## V₂TiMoO₈ (space group Immm, No. 71), N substitutional on O (next to 1 Mo, 1 Ti and 1 V), substitution level 1/24
r2SCAN+D3(BJ)-ATM results
remark: doubtful: it includes the strain energy of another functional's geometry
substitution energy: 2.96 eV

## Nb₂Mo₂S₅Se₃ (space group P1, No. 1), Te substitutional on Se (site 1 of 3), substitution level 1/6
r2SCAN results
remark: doubtful: it includes the strain energy of another functional's geometry
substitution energy: 0.70 eV

## V₄InC₂As (space group P6̄m2, No. 187), Ti substitutional on vanadium (site 2 of 2), substitution level 1/16
SOGGA results
substitution energy: -0.63 eV

## SnGeSi₆ (space group Pmm2, No. 25), In substitutional on Ge, substitution level 1/4
BEEF-vdW results
remark: doubtful
substitution energy: 1.07 eV